First-principles data

Task: estimate the PBE0-D3(BJ)/SMD//B3LYP-D4 with no outer waters result for the aqueous conversion of [Cu(SO4)2(H2O)4]²⁻ (octahedral, doublet, ligand bound by 2 sulfuryl O) to [Cu(SO4)2(H2O)2]²⁻ (square pyramidal, doublet, ligand bound by 3 sulfuryl O) (balanced by liquid water; ligand, in any protonation state: sulfate) (remark: not checked against measurements).
Answer: standard Gibbs free energy change at 25 °C -9.3 kJ/mol

Task: estimate the LAK on r²SCAN geometries result for an H atom (neighbours In at 1.80 Å (which has 5 O), In at 2.25 Å (5 O), In at 2.35 Å (5 O); nearest O at 2.28 and 2.45 Å) at an O vacancy holding one H (charge -1; as H on metal; the missing O was bonded to 3 In and 1 Ga; nearest metals Ga at 1.5 Å, Zn at 1.9 Å, Ga at 2.2 Å, Zn at 3.2 Å and Ga at 3.3 Å) in amorphous InGaZnO4 (a-InGaZnO4) (remark: such values missed their lab check, which had only other elements; a learned potential made the glass; metals trap two of the electrons, and in HSE06 such forms are almost never as stable as charge +1).
Answer: C_Q(²H) 0.043 MHz and electric field gradient asymmetry parameter 0.13

Q: What does DFT-r2SCAN give for Si3Ge (P-4m2) with B on 0.694% of the Si sites (2.5×10²⁰ cm⁻³) (ordered alloy, periodic array of neutral dopants, site beside 4 Si, at the undoped r2SCAN lattice, site symmetry -42m, no spin-orbit coupling) (remark: the same calculation in HSE06 missed its lab check; another form is close in energy, and other methods may prefer it)?
A: The m_opt (pristine host, rigid-band model, equal hole density) is 0.317 m₀ and the unscreened plasma energy Ep for an equal density of holes in the frozen band structure of the undoped crystal is 1.05 eV.

Q: What does r²SCAN with spin–orbit coupling give for L12 NbRu3 (r2SCAN-optimized geometry)?
A: The mean Fermi velocity vF is 6.32 ×10⁵ m/s.

Q: What does rev-vdW-DF2 give for the reaction CNH2* → NH2* + C* on Si-terminated HfSi(210) (axes b < c < a) (remark: not checked against measurements; the surface itself rearranges)?
A: The reaction energy relative to isolated adsorbed species, without coadsorbate interactions is 0.25 eV.

Task: estimate the transition-state theory on r²SCAN+rVV10 with PBEsol's prefactor result for a single Cu adatom at a B step (with a triangular microfacet), with Ti in every second site of its edge, of Cu(111) (remark: this method missed its lab check on barriers; the slab's magnetism may be an artefact; the added element's arrangement is assumed).
Answer: per-path rate constant for interlayer hopping down the step at 25 °C 9500 s⁻¹, per-path rate constant for interlayer hopping down the step at 100 °C 470000 s⁻¹, per-path rate constant for interlayer hopping down the step at 250 °C 4.1e+07 s⁻¹ and per-path rate constant for interlayer hopping down the step at 400 °C 4.8e+08 s⁻¹

Q: What does r²SCAN ΔSCF give for the O atom (of those within 4 Å) whose 1s level changes most at interstitial H (charge -1) in amorphous In-Zn oxide (In:Zn = 1:2) (remark: not checked against measurements; a learned potential made the glass; without the cell's charged background, about 0.2 eV higher per unit of positive charge; some sites may ionize in a larger cell; some sites aren't minima in HSE06; some sites include a lasting rearrangement of the glass; most sites probably have a lower form)?
A: The O 1s core-level shift (CLS) averaged over 8 sites and referenced to the mean O binding energy in the defect-free film is -0.09 eV, the O 1s core-level shift (CLS) from the mean O 1s BE of the defect-free film, minimum across 8 sites is -0.49 eV and the ΔBE(O 1s) relative to the O mean in the defect-free film (max of 8 sites) is 0.33 eV.

Task: estimate the rev-vdW-DF2 result for solid Ir(C6H10)(C5H5) (C6H10 has SMILES C=C(C)C(=C)C) (P21/c molecular solid, 4 f.u. in each primitive cell, hypothetical packing borrowed from the analogous cobalt compound).
Answer: average Ir–C bond length 2.192 angstrom, minimum intermolecular C–H distance 2.73 angstrom, nearest H–H distance between neighbouring molecules 2.17 angstrom, nearest C–C distance between neighbouring molecules 3.54 angstrom and minimum intermolecular Ir–C distance 4.03 angstrom

Q: What does HSE06 on r²SCAN geometries give for an O atom (bonded to 3 In at 2.06 to 2.11 Å) (the lower in coupling of 2 such) in a-In-Ga-O (cation ratio In:Ga = 3:1) (quenched structure 2, no defects) (remark: such values missed their lab check; a learned potential made the glass)?
A: The ¹⁷O quadrupole coupling constant (C_Q) is 5.41 MHz.

Task: estimate the PBE0-D3(BJ)//ωB97X-D3(BJ) result for an intermediate in the addition reaction WO2Cl2 + HCHO → W(HCOO)(OH)Cl2 in the gas phase (singlet, whose only reacting bonds are the old H-C and the new C-O) (remark: not checked against measurements; strong spin-orbit coupling is left out).
Answer: relative enthalpy ΔH at 298 K (isolated reactants taken as zero) -44.4 kJ/mol

Q: What does PBEsol ΔSCF on r²SCAN+rVV10 geometries give for a Hf atom (bonded to 4 Cl, and to 3 O of the surface) of intact adsorbed HfCl4 on clean (0001) face of Al2O3 in the alpha phase (adsorption density 0.73 nm⁻²) (remark: its lab check passed, but had no case like this; its calibration, in a metal, may not carry over; at best metastable, as a reacted form is lower; less sure for a transition metal in a compound)?
A: The binding energy Eb of the hafnium 4f7/2 level with respect to the vacuum level of the surface without adsorbates (calibrated to one measured line) is 22.40 eV.

Task: estimate the ωB97M-V//ωB97X-D3(BJ) result for the fragmentation pathway [SiF2(NiPr2)]⁺ → SiF(NiPr2) + [F]⁺ (gas phase) (remark: not checked against measurements).
Answer: dissociation energy at 0 K 15.19 eV

Q: What does r²SCAN-D4//ωB97X-D3(BJ) give for the gas-phase dissociative electron attachment e⁻ + Ge(OEt)3 → Ge(OEt)2 + OEt⁻ (remark: not checked against measurements)?
A: The thermodynamic threshold (T = 0 K) is -0.01 eV.

Q: What does DFT-r2SCAN give for an O atom (bonded to 2 Ga and 1 Zn; 3.19 Å from the defect) at interstitial H (charge -1; as a hydroxyl; nearest metals Ga at 2.5 Å, In at 2.7 Å, Ga at 2.8 Å, In at 3.0 Å and Zn at 3.1 Å) in In-Ga-Zn oxide (amorphous, 1:1:2 metal atomic ratio) (remark: such values missed their lab check; a learned potential made the glass; the structure isn't a minimum in HSE06; metals trap two of the electrons, and in HSE06 such forms are almost never as stable as charge +1; includes a lasting rearrangement of the glass)?
A: The ¹⁷O quadrupole coupling constant (C_Q) is 6.07 MHz and the electric field gradient asymmetry parameter is 0.36.

Q: What does harmonic transition-state theory on r²SCAN+rVV10//rev-vdW-DF2 give for the reaction Ru(chd)(CO)3* → Ru(CO)3* + chd* on Ru(0001) precovered with 3.8 NH per nm² (1.59 nm² cell, chd: 1,3-cyclohexadiene) (remark: the same calculation in rev-vdW-DF2 missed its lab check on clean surfaces' barriers; the barrier may be too high, as the path starts above the reactants' lowest state; only an estimate, as no saddle converged; may be too fast, as any rise to the separated fragments isn't counted)?
A: The log10 kf(200 °C) in s⁻¹ is -11.6, the log10 kf(300 °C) in s⁻¹ is -7.0, the log10 kf(400 °C) in s⁻¹ is -3.8 and the log10 of the reactive sticking coefficient at 300 °C, neglecting site blocking by the layer is 0.0.

Q: What does harmonic transition-state theory on optB88-vdW//rev-vdW-DF2 give for the elementary step AlH2F* → AlHF* + H* on the Al-terminated (110) surface of γ-TiAl (remark: the same calculation in rev-vdW-DF2 missed its lab check on barriers)?
A: The base-10 logarithm of the per-site reverse rate constant in s⁻¹ at 300 °C and unit coverages is 8.9 and the reactive sticking coefficient at 300 °C (log10) is 0.0.

Q: What does scalar-relativistic r²SCAN give for an isolated pair of neutral Sn and I atoms (lowest electronic state found, positive if the I end is positive)?
A: The dipole moment with the atoms 1.4 Å apart is 2.48 D, the dipole moment with the atoms 1.5 Å apart is 2.51 D, the dipole moment with the atoms 1.6 Å apart is 2.48 D, the dipole moment with the atoms 1.8 Å apart is 2.19 D, the dipole moment with the atoms 2 Å apart is 1.59 D and the dipole moment with the atoms 2.2 Å apart is 0.74 D.

Q: What does DFT-HSE06 give for a single oxygen vacancy flanked by 2 N that substitute for 2 O, near the interface of amorphous Al2O3 on amorphous InGaZnO4 (distance from interface 1 into the amorphous Al2O3: 2.0 Å) (remark: one site in one model; the glass itself may hold the carrier; includes a wider rearrangement of the stack; this method missed its lab check)?
A: The +4/+3 CTL referenced to the VBM of amorphous InGaZnO4 is 0.32 eV and the +3/+1 CTL referenced to the VBM of amorphous InGaZnO4 is 1.69 eV.

Task: estimate the r²SCAN+rVV10 result for a β-Ga2O3 film (C2/m phase, (001) orientation, free-standing, 6 cation layers) (indexed on a 12.2 × 3.0 × 5.8 Å cell, 2×1 cell, with 2 × (O replaced by NH) on each face per 37 Å² cell) (remark: not checked against measurements).
Answer: avg. M–NH bond length (surface NH, bound to 2 cations) 1.85 angstrom, average Bader charge of surface NH bonded to 2 cations -1.02 e, avg. M–NH bond length (surface NH, bound to 3 cations) 1.98 angstrom, average Bader charge of surface NH bonded to 3 cations -1.03 e, mean bond length of surface oxygen with 2 cation neighbours 1.80 angstrom and average Bader charge on surface O atoms bonded to 2 cations -1.25 e

Q: What does transition-state theory on optB88-vdW//r²SCAN+rVV10 give for the reaction NH2* + aniline → NHPh* + NH3 on NH2/H-terminated Si(100)-(2×1) (one of each per dimer, all NH2 on the same side of the dimer row) (10 Pa gas pressure, 1.18 nm² cell) (remark: not checked against measurements; with estimated vibrations)?
A: The log10 of the rate coefficient for desorption of the gaseous product in s⁻¹ at 250 °C is 12.9.

Q: What does ωB97M-V//ωB97X-D3(BJ) give for the reaction of SnCl4 with Si2H6 to form Sn(SiH3)Cl3 and SiH3Cl in the gas phase (remark: not checked against measurements)?
A: The enthalpy change of the reaction at 298 K is -60.3 kJ/mol, the reaction Gibbs energy ΔrG at 100 °C and 1 bar is -65.9 kJ/mol, the reaction Gibbs energy ΔrG at 200 °C and 1 bar is -66.7 kJ/mol, the reaction Gibbs energy ΔrG at 300 °C and 1 bar is -67.3 kJ/mol and the reaction Gibbs energy ΔrG at 400 °C and 1 bar is -67.8 kJ/mol.

Q: What does r²SCAN+rVV10//rev-vdW-DF2 give for the reaction H2O* + O* → 2 OH* on Mo(110) (remark: the same calculation in rev-vdW-DF2 missed its lab check; a lower minimum lies just before the saddle)?
A: The activation barrier with respect to the separately adsorbed reactants is 0.20 eV.

Q: What does HSE06 on r²SCAN geometries give for an O atom (bonded to 1 Ga and 3 Zn; to 1 In, 1 Ga and 2 Zn without the defect; 3.82 Å from the defect) at interstitial H (charge +1; as a hydroxyl; nearest metals Ga at 2.5 Å, Zn at 2.7 Å, In at 2.8 Å, Ga at 3.4 Å and Ga at 3.4 Å) in amorphous In-Ga-Zn oxide (In:Ga:Zn = 1:3:2) (remark: such values missed their lab check; a learned potential made the glass)?
A: The ¹⁷O quadrupole coupling constant (C_Q) is -3.66 MHz.

Task: estimate the ωB97M-V//ωB97X-D3(BJ) result for cleavage of the MoF2Cl3–F bond in gas-phase MoF3Cl3 (remark: not checked against measurements).
Answer: bond dissociation energy at 0 K 2.77 eV